Calculated properties

With TM, we obtain for YNbAsO in P4/nmm a D(E) averaged from about 0.2 eV below to about 0.2 eV above EF of 0.528 states/eV per atom.
Calculations on ScTiO in P4/nmm with PBEsol yield a D(E) averaged from about 0.2 eV below to about 0.2 eV above EF of 0.715 states/eV per atom, a Voigt–Reuss–Hill shear modulus of 85.12 GPa, an isotropic Young's modulus in the Voigt–Reuss–Hill (VRH) scheme of 216.5 GPa, an elastic stiffness constant C11 of 248.5 GPa, an elastic stiffness constant C12 of 108.8 GPa and an elastic stiffness constant C13 of 119.0 GPa.